{"formula": "ZnO (P63mc) with Lu on 6.25% of the Zn sites (2.6×10²¹ cm⁻³)", "case": "periodic array of neutral dopants, at the undoped r2SCAN lattice, no spin-orbit coupling", "xc": "HSE06 on r2SCAN geometries", "remark": "not checked against measurements", "change in energy with doping of the lowest level arising from valence band edge splitting [eV]": -0.616, "spectral weight of the lowest VBM-derived level [%]": 8, "doping-induced shift of the second-lowest sublevel of the split valence band edge [eV]": -0.029, "spectral weight of the second-lowest VBM-derived level [%]": 77}
{"formula": "2H-MoSe2 (space group P63/mmc) doped with 2.0×10²¹ cm⁻³ nitrogen occupying 6.25% of the selenium sites", "case": "bulk layered material, ordered neutral dopants, lattice constants fixed at pristine r2SCAN+rVV10 values, SOC neglected", "xc": "LAK on r2SCAN+rVV10 geometries", "remark": "not checked against measurements; its carriers are neither clearly free nor bound; the valence band edge is ill-defined", "change in energy with doping of the lowest level arising from valence band edge splitting [eV]": -0.365, "spectral weight of the lowest VBM-derived level [%]": 56, "doping-induced shift of the second-lowest sublevel of the split valence band edge [eV]": 1.065, "spectral weight of the second-lowest VBM-derived level [%]": 32}
{"formula": "1.3×10²¹ cm⁻³ B-doped SiC (polytype 4H, P63mc, C-site dopant fraction 2.78%)", "case": "periodic supercell, dopant charge state q = 0, k site next to 4 Si, undoped r2SCAN cell parameters, site point group 3m, SOC not included", "xc": "HSE06 on r2SCAN geometries", "remark": "not checked against measurements; another form is close in energy, and other methods may prefer it; its carriers are neither clearly free nor bound; the valence band edge is ill-defined", "energy shift on doping of the lowest component of the split valence band maximum in the minority-spin channel [eV]": -0.205, "spectral weight of the lowest-lying minority-spin level derived from the valence-band edge [%]": 55, "shift of the second-lowest minority-spin VBM-derived level upon doping [eV]": 0.736, "spectral weight of the second-lowest-energy component of the split valence band maximum in the minority-spin channel [%]": 43}
{"formula": "In2O3 (Ia-3) with Hf on 6.25% of the In sites (1.9×10²¹ cm⁻³)", "case": "periodic array of neutral dopants, site beside 6 O, at the undoped r2SCAN lattice, site symmetry 2, no spin-orbit coupling", "xc": "TASK on r2SCAN geometries", "remark": "not checked against measurements; another form is close in energy, and other methods may prefer it", "change in energy with doping of the lowest level arising from valence band edge splitting [eV]": -0.157, "spectral weight of the lowest VBM-derived level [%]": 36, "doping-induced shift of the second-lowest sublevel of the split valence band edge [eV]": -0.070, "spectral weight of the second-lowest VBM-derived level [%]": 53}
{"formula": "heavily In-doped Si3Ge (P-4m2) with 0.694% substitution on the Si sublattice (2.5×10²⁰ cm⁻³)", "case": "ordered alloy, periodic array of neutral dopants, site beside 2 Si and 2 Ge, at the undoped r2SCAN lattice, site symmetry mm2, no spin-orbit coupling", "xc": "r2SCAN meta-GGA", "remark": "not checked against measurements; another form is close in energy, and other methods may prefer it", "change in energy with doping of the lowest level arising from valence band edge splitting [eV]": -0.212, "spectral weight of the lowest VBM-derived level [%]": 17, "doping-induced shift of the second-lowest sublevel of the split valence band edge [eV]": 0.096, "spectral weight of the second-lowest VBM-derived level [%]": 80}
{"formula": "3.0×10²¹ cm⁻³ Te-doped SiC (polytype 4H, P63mc, Si-site dopant fraction 6.25%)", "case": "neutral dopant in a periodic supercell, quasi-cubic site with 4 C neighbors, undoped r2SCAN lattice parameters, Cs site symmetry, without SOC", "xc": "HSE06 on r2SCAN geometries", "remark": "not checked against measurements; its carriers are neither clearly free nor bound", "doping-induced energy shift of the lowest VBM sublevel, majority spin [eV]": -0.214, "majority-spin spectral weight of the lowest VBM sublevel [%]": 14, "ΔE_VBM (doped − undoped, 2nd-lowest sublevel, maj. spin) [eV]": -0.124, "share of the valence-band-edge spectral weight in its second-lowest split component (majority spin) [%]": 77}
{"formula": "4H-SiC (P63mc) with Ga on 2.78% of the Si sites (1.3×10²¹ cm⁻³)", "case": "periodic array of neutral dopants, site beside 4 C (hexagonal), at the undoped r2SCAN lattice, site symmetry 3m, no spin-orbit coupling", "xc": "LAK on r2SCAN geometries", "remark": "not checked against measurements; another form is close in energy, and other methods may prefer it", "change in energy with doping of the lowest level arising from valence band edge splitting [eV]": -0.355, "spectral weight of the lowest VBM-derived level [%]": 20, "doping-induced shift of the second-lowest sublevel of the split valence band edge [eV]": 0.172, "spectral weight of the second-lowest VBM-derived level [%]": 78}
{"formula": "antimony-doped 3C-SiC (F-43m) with [Sb_C] = 7.6×10²⁰ cm⁻³ (1.56% of that sublattice)", "case": "without spin-orbit coupling, periodic arrangement of neutral dopant atoms, undoped bulk r2SCAN cell dimensions", "xc": "TASK on r2SCAN geometries", "remark": "not checked against measurements; the valence band edge is ill-defined", "change in energy with doping of the lowest level arising from valence band edge splitting [eV]": -0.194, "spectral weight of the lowest VBM-derived level [%]": 58, "doping-induced shift of the second-lowest sublevel of the split valence band edge [eV]": 0.369, "spectral weight of the second-lowest VBM-derived level [%]": 39}
{"formula": "3C-SiC (F-43m) with Al on 6.25% of the C sites (3.0×10²¹ cm⁻³)", "case": "periodic array of neutral dopants, at the undoped r2SCAN lattice, no spin-orbit coupling", "xc": "HSE06 on r2SCAN geometries", "remark": "not checked against measurements; the valence band edge is ill-defined", "doping-induced energy shift of the lowest VBM sublevel, majority spin [eV]": -0.584, "majority-spin spectral weight of the lowest VBM sublevel [%]": 61, "ΔE_VBM (doped − undoped, 2nd-lowest sublevel, maj. spin) [eV]": 1.423, "share of the valence-band-edge spectral weight in its second-lowest split component (majority spin) [%]": 32}
{"formula": "1.3×10²¹ cm⁻³ In-doped SiC (polytype 4H, P63mc, C-site dopant fraction 2.78%)", "case": "r2SCAN cell dimensions of the dopant-free crystal, periodic neutral dopants, h site 4-fold coordinated by Si, local point group 3m, spin-orbit effects excluded", "xc": "HSE06 on r2SCAN geometries", "remark": "not checked against measurements; another form is close in energy, and other methods may prefer it", "doping-induced energy shift of the lowest VBM sublevel, majority spin [eV]": -0.192, "majority-spin spectral weight of the lowest VBM sublevel [%]": 80, "ΔE_VBM (doped − undoped, 2nd-lowest sublevel, maj. spin) [eV]": 1.903, "share of the valence-band-edge spectral weight in its second-lowest split component (majority spin) [%]": 11}
{"formula": "3C-SiC crystal (F-43m) with 1.8×10²¹ tin atoms per cubic centimeter incorporated on 3.7% of its silicon sites", "case": "without spin-orbit coupling, periodic arrangement of neutral dopant atoms, undoped bulk r2SCAN cell dimensions", "xc": "r2SCAN meta-GGA", "remark": "not checked against measurements", "change in energy with doping of the lowest level arising from valence band edge splitting [eV]": -0.526, "spectral weight of the lowest VBM-derived level [%]": 9, "doping-induced shift of the second-lowest sublevel of the split valence band edge [eV]": 0.059, "spectral weight of the second-lowest VBM-derived level [%]": 88}
{"formula": "InGaZnO4:B (R3m, 25% substitution on the Ga site, [B] = 3.1×10²¹ cm⁻³)", "case": "crystal with Ga and Zn in separate layers, periodic array of neutral dopants, at the undoped r2SCAN lattice, site symmetry 3m, no spin-orbit coupling", "xc": "HSE06 on r2SCAN geometries", "remark": "not checked against measurements; the valence band edge is ill-defined", "change in energy with doping of the lowest level arising from valence band edge splitting [eV]": -0.499, "spectral weight of the lowest VBM-derived level [%]": 7, "doping-induced shift of the second-lowest sublevel of the split valence band edge [eV]": -0.176, "spectral weight of the second-lowest VBM-derived level [%]": 20, "shift on doping of the third-lowest level into which the valence band edge splits [eV]": 0.282, "spectral weight of the third-lowest level into which the valence band edge splits [%]": 41}
{"formula": "F-43m SiGe containing 3.7×10²⁰ cm⁻³ of Tl_Ge defects (1.56% of Ge sites)", "case": "neutral dopants arranged periodically in an ordered alloy, fixed undoped r2SCAN cell, without spin-orbit interaction", "xc": "r2SCAN meta-GGA", "remark": "not checked against measurements", "change in energy with doping of the lowest level arising from valence band edge splitting [eV]": -0.442, "spectral weight of the lowest VBM-derived level [%]": 15, "doping-induced shift of the second-lowest sublevel of the split valence band edge [eV]": 0.132, "spectral weight of the second-lowest VBM-derived level [%]": 84}
{"formula": "3.0×10²¹ cm⁻³ P-doped SiC (polytype 4H, P63mc, C-site dopant fraction 6.25%)", "case": "r2SCAN cell dimensions of the dopant-free crystal, periodic neutral dopants, h site 4-fold coordinated by Si, local point group 3m, spin-orbit effects excluded", "xc": "TASK on r2SCAN geometries", "remark": "not checked against measurements; another form is close in energy, and other methods may prefer it; its carriers are neither clearly free nor bound", "change in energy with doping of the lowest level arising from valence band edge splitting [eV]": -0.433, "spectral weight of the lowest VBM-derived level [%]": 31, "doping-induced shift of the second-lowest sublevel of the split valence band edge [eV]": 0.347, "spectral weight of the second-lowest VBM-derived level [%]": 64}
{"formula": "Si-doped GaN (P63mc, 6.25% of N sites substituted, 2.7×10²¹ cm⁻³)", "case": "without spin-orbit coupling, periodic arrangement of neutral dopant atoms, undoped bulk r2SCAN cell dimensions", "xc": "HSE06 on r2SCAN geometries", "remark": "not checked against measurements; the valence band edge is ill-defined", "doping-induced energy shift of the lowest VBM sublevel, majority spin [eV]": -0.164, "majority-spin spectral weight of the lowest VBM sublevel [%]": 65, "ΔE_VBM (doped − undoped, 2nd-lowest sublevel, maj. spin) [eV]": 1.880, "share of the valence-band-edge spectral weight in its second-lowest split component (majority spin) [%]": 20}
{"formula": "3C-SiC (F-43m) with Sn on 3.7% of the C sites (1.8×10²¹ cm⁻³)", "case": "periodic array of neutral dopants, at the undoped r2SCAN lattice, no spin-orbit coupling", "xc": "LAK on r2SCAN geometries", "remark": "not checked against measurements; the valence band edge is ill-defined", "change in energy with doping of the lowest level arising from valence band edge splitting [eV]": -0.280, "spectral weight of the lowest VBM-derived level [%]": 74, "doping-induced shift of the second-lowest sublevel of the split valence band edge [eV]": 1.544, "spectral weight of the second-lowest VBM-derived level [%]": 19}
{"formula": "aluminum-doped 3C-SiC (F-43m) with [Al_C] = 7.6×10²⁰ cm⁻³ (1.56% of that sublattice)", "case": "without spin-orbit coupling, periodic arrangement of neutral dopant atoms, undoped bulk r2SCAN cell dimensions", "xc": "r2SCAN meta-GGA", "remark": "not checked against measurements", "doping-induced energy shift of the lowest VBM sublevel, majority spin [eV]": -0.118, "majority-spin spectral weight of the lowest VBM sublevel [%]": 85, "ΔE_VBM (doped − undoped, 2nd-lowest sublevel, maj. spin) [eV]": 1.167, "share of the valence-band-edge spectral weight in its second-lowest split component (majority spin) [%]": 12}
{"formula": "2H-phase WS2 (P63/mmc) with 2.08% N-for-S substitution (dopant concentration 7.7×10²⁰ cm⁻³)", "case": "bulk layered material, ordered neutral dopants, lattice constants fixed at pristine r2SCAN+rVV10 values, SOC neglected", "xc": "HSE06 on r2SCAN+rVV10 geometries", "remark": "not checked against measurements; its carriers are neither clearly free nor bound; the valence band edge is ill-defined", "change in energy with doping of the lowest level arising from valence band edge splitting [eV]": -0.725, "spectral weight of the lowest VBM-derived level [%]": 16, "doping-induced shift of the second-lowest sublevel of the split valence band edge [eV]": 0.260, "spectral weight of the second-lowest VBM-derived level [%]": 81}
{"formula": "3C-SiC crystal (F-43m) with 3.0×10²¹ nitrogen atoms per cubic centimeter incorporated on 6.25% of its silicon sites", "case": "without spin-orbit coupling, r2SCAN cell size and shape kept as before doping, periodically spaced neutral dopants, local point group 3m", "xc": "r2SCAN meta-GGA", "remark": "not checked against measurements; the valence band edge is ill-defined", "energy shift on doping of the lowest component of the split valence band maximum in the minority-spin channel [eV]": -0.959, "spectral weight of the lowest-lying minority-spin level derived from the valence-band edge [%]": 8, "shift of the second-lowest minority-spin VBM-derived level upon doping [eV]": -0.022, "spectral weight of the second-lowest-energy component of the split valence band maximum in the minority-spin channel [%]": 61, "shift on doping of the third-lowest level into which the valence band edge splits (minority spin) [eV]": 0.753, "spectral weight of the third-lowest level into which the valence band edge splits (minority spin) [%]": 22}
{"formula": "3C-SiC crystal (F-43m) with 1.5×10²¹ aluminum atoms per cubic centimeter incorporated on 3.12% of its carbon sites", "case": "without spin-orbit coupling, periodic arrangement of neutral dopant atoms, undoped bulk r2SCAN cell dimensions", "xc": "r2SCAN meta-GGA", "remark": "not checked against measurements; the valence band edge is ill-defined", "doping-induced energy shift of the lowest VBM sublevel, majority spin [eV]": -0.295, "majority-spin spectral weight of the lowest VBM sublevel [%]": 74, "ΔE_VBM (doped − undoped, 2nd-lowest sublevel, maj. spin) [eV]": 1.183, "share of the valence-band-edge spectral weight in its second-lowest split component (majority spin) [%]": 22}
{"formula": "InGaZnO4:Sn (R3m, 25% substitution on the Zn site, [Sn] = 3.1×10²¹ cm⁻³)", "case": "periodically doped crystal, Ga and Zn segregated by layer, neutral dopants, cell held at the pristine r2SCAN size and shape, no spin-orbit interaction", "xc": "HSE06 on r2SCAN geometries", "remark": "not checked against measurements; the valence band edge is ill-defined", "change in energy with doping of the lowest level arising from valence band edge splitting [eV]": -0.505, "spectral weight of the lowest VBM-derived level [%]": 32, "doping-induced shift of the second-lowest sublevel of the split valence band edge [eV]": -0.312, "spectral weight of the second-lowest VBM-derived level [%]": 46}
{"formula": "In2O3 (Ia-3) with Tl on 6.25% of the In sites (1.9×10²¹ cm⁻³)", "case": "periodic array of neutral dopants, site beside 6 O, at the undoped r2SCAN lattice, site symmetry 2, no spin-orbit coupling", "xc": "HSE06 on r2SCAN geometries", "remark": "not checked against measurements; another form is close in energy, and other methods may prefer it", "change in energy with doping of the lowest level arising from valence band edge splitting [eV]": -0.008, "spectral weight of the lowest VBM-derived level [%]": 74, "doping-induced shift of the second-lowest sublevel of the split valence band edge [eV]": 0.101, "spectral weight of the second-lowest VBM-derived level [%]": 22}
{"formula": "boron-doped 4H-SiC (P6_3mc) with [B_Si] = 3.8×10²⁰ cm⁻³ (0.781% of that sublattice)", "case": "r2SCAN cell dimensions of the dopant-free crystal, periodic neutral dopants, h site 4-fold coordinated by C, local point group 3m, spin-orbit effects excluded", "xc": "r2SCAN meta-GGA", "remark": "not checked against measurements; another form is close in energy, and other methods may prefer it", "change in energy with doping of the lowest level arising from valence band edge splitting [eV]": -0.151, "spectral weight of the lowest VBM-derived level [%]": 15, "doping-induced shift of the second-lowest sublevel of the split valence band edge [eV]": 0.080, "spectral weight of the second-lowest VBM-derived level [%]": 83}
{"formula": "2H-MoSe2 (space group P63/mmc) doped with 2.0×10²¹ cm⁻³ phosphorus occupying 6.25% of the selenium sites", "case": "bulk layered material, ordered neutral dopants, lattice constants fixed at pristine r2SCAN+rVV10 values, SOC neglected", "xc": "HSE06 on r2SCAN+rVV10 geometries", "remark": "not checked against measurements; its carriers are neither clearly free nor bound; the valence band edge is ill-defined", "change in energy with doping of the lowest level arising from valence band edge splitting [eV]": -0.511, "spectral weight of the lowest VBM-derived level [%]": 31, "doping-induced shift of the second-lowest sublevel of the split valence band edge [eV]": 0.572, "spectral weight of the second-lowest VBM-derived level [%]": 66}